When VO2F (space group #19) is calculated with r²SCAN, the calculated direct band gap is 2.41 eV.